DFT results

Formula & Symmetry & Functional & Static permittivity & experiment \\
\hline
NiSi$_{3}$P$_{4}$ & P-43m, No. 215 & r²SCAN+rVV10 & 20 & - \\
PbI$_{2}$ (lead diiodide) & Pnma, No. 62 & r²SCAN+rVV10 & 23 & PbI2 (hexagonal, P-3m1): static permittivity 21 \\
sodium lutetium tungsten oxide Na$_{5}$LuW$_{4}$O$_{16}$ & I4$_{1}$/a, No. 88 & r2SCAN meta-GGA & 7 & - \\
CuBr & Fm-3m & r2SCAN meta-GGA & 78 & CuBr (ZnS type, F-43m): static permittivity 8 \\
TaOI$_{2}$ & C2/m, No. 12 & r²SCAN+rVV10 & 20 & - \\
RbScS$_{2}$O$_{8}$ & C2/m, No. 12 & r²SCAN+rVV10 & 7 & - \\
RbTlBr4 & I41/a & r2SCAN meta-GGA & 8 & - \\
cadmium hafnium fluoride CdHfF$_{6}$ & R-3, No. 148 & r2SCAN meta-GGA & 6 & - \\
NaAlBr$_{4}$ (sodium aluminum bromide) & I-42m, No. 121 & r²SCAN+rVV10 & 8 & - \\
chalcopyrite lithium indium ditelluride & - & r2SCAN meta-GGA & 9 & static permittivity 7.9 (tetragonal) \\
NdTiTaO6 & Pna21 & r2SCAN meta-GGA & 53 & NdTiTaO6 (Pnma): static permittivity 43.1 (ceramic, at microwave frequency) \\
Ba2Ge2TeO9 & I222 & r2SCAN meta-GGA & 12 & - \\
quartz-type aluminum orthoarsenate & - & r2SCAN meta-GGA & 5 & - \\
rutile-type zirconium oxide & P4$_{2}$/mnm, No. 136 & DFT (PBEsol) & 37 & ZrO2 (phase not stated): static permittivity 25 (approximate value) \\
Li2TiWO6 & R3 & DFT (PBEsol) & 42 & - \\
SbSI (antimony sulphoiodide) & P3m1, No. 156 & r²SCAN+rVV10 & 52 & SbSI (phase not stated): static permittivity 2000 (273 K, at 100 kHz) \\
Th2N2Te & I4/mmm & r²SCAN+rVV10 & 30 & - \\
Cu2ZnZrTe4 & P-42m & r2SCAN meta-GGA & 9 & - \\
InSbF$_{6}$ & R-3, No. 148 & r2SCAN meta-GGA & 11 & - \\
orthorhombic praseodymium orthogallate & - & r2SCAN meta-GGA & 21 & static permittivity 24 \\
rubidium platinum selenide RbPt$_{2}$Se$_{3}$ & R-3m, No. 166 & r²SCAN+rVV10 & 10 & - \\
LaBiO2Br2 & P21/m & r²SCAN+D4 & 19 & - \\
calcium beryllium tungsten oxide Ca$_{3}$Be$_{3}$W$_{2}$O$_{12}$ & Ia-3d, No. 230 & r2SCAN meta-GGA & 18 & - \\
BaCr$_{2}$O$_{7}$ (barium dichromate) & C2/c, No. 15 & r2SCAN meta-GGA & 9 & - \\
bismuth indium telluride BiInTe$_{3}$ & R3m, No. 160 & r²SCAN+rVV10 & 57 & - \\
thallium gold selenide TlAu$_{3}$Se$_{2}$ & P-3m1, No. 164 & r²SCAN+rVV10 & 24 & - \\
Ge3TeS2 & Pnma & r2SCAN meta-GGA & 15 & - \\
PbAl$_{2}$O$_{4}$ (lead aluminate) & Ama2, No. 40 & r2SCAN meta-GGA & 16 & - \\
sodium platinum selenide Na$_{2}$PtSe$_{2}$ & Cmc2$_{1}$, No. 36 & r2SCAN meta-GGA & 12 & - \\
cesium thallium bismuth sulfide CsTlBi$_{2}$S$_{4}$ & R-3m, No. 166 & r²SCAN+rVV10 & 57 & - \\
ScPa3N6 & R-3 & r2SCAN meta-GGA & 36 & - \\
beta-dirubidium oxalate & - & HSE06 hybrid DFT & 6 & - \\